## Cr1 O3 Sr1 [No. 11]
r2SCAN+U results
effective mass of electrons: 31.00 m_0

## C1 Cl5 Pr3 [No. 15]
r2SCAN+rVV10 results
effective mass of electrons: 3.90 m_0

## Cd1 Cl1 Sb1 Se2 [No. 12]
r2SCAN+rVV10 results
effective mass of electrons: 0.30 m_0

## F8 Mn1 Na2 Ti1 [No. 65]
r2SCAN+U results
effective mass of electrons: 34.00 m_0

## O7 Sr1 V3 [No. 59]
r2SCAN+U results
effective mass of electrons: 10.00 m_0

## Ge1 Se6 Ti1 [No. 12]
r2SCAN+rVV10 results
effective mass of electrons: 0.23 m_0

## H1 K2 Na1 Te1 [No. 123]
r2SCAN+rVV10 results
effective mass of electrons: 0.44 m_0

## F5 Fe4 O3 [No. 44]
r2SCAN+U results
effective mass of electrons: 23.00 m_0

## Bi1 Cl6 Cs1 Cu1 [No. 5]
r2SCAN+rVV10 results
effective mass of electrons: 7.90 m_0

## Rb3 Tb2 Te6 Tm1 [No. 12]
r2SCAN+rVV10 results
effective mass of electrons: 0.48 m_0

## VO(PO4) [C2/m]
r2SCAN+rVV10 results
effective mass of electrons: 6.20 m_0

## Al2 Mg3 N4 [No. 15]
r²SCAN results
effective mass of electrons: 0.30 m_0

## GaRhCl6 [C2]
r2SCAN+rVV10 results
effective mass of electrons: 3.80 m_0

## Cs2CeFe2O6 [R-3m]
r2SCAN+U results
effective mass of electrons: 26.00 m_0

## Cs2 Na2 Pu1 S4 [No. 12]
r2SCAN+rVV10 results
effective mass of electrons: 36.00 m_0

## Sm2SnS5 [Pbam]
r²SCAN results
effective mass of electrons: 0.24 m_0

## Pb1 S6 Sr5 [No. 12]
r2SCAN+rVV10 results
effective mass of electrons: 0.45 m_0

## B1 Ba2 Cl1 N2 [No. 214]
r²SCAN results
effective mass of electrons: 0.62 m_0

## Al1 O4 V1 [No. 12]
r²SCAN results
effective mass of electrons: 4.10 m_0

## I1 Ni1 O6 Y1 [No. 149]
r²SCAN results
effective mass of electrons: 0.72 m_0

## FeCH3PO3·H2O [P21]
r2SCAN+rVV10 results
effective mass of electrons: 42.00 m_0

## C₁₅H₁₂ClN₃O [No. 2]
r2SCAN+rVV10 results
effective mass of electrons: 9.90 m_0

## O3 Sc2 [No. 167]
r²SCAN results
effective mass of electrons: 2.10 m_0

## I1 Na1 Ni2 O6 [No. 146]
r2SCAN+U results
effective mass of electrons: 0.54 m_0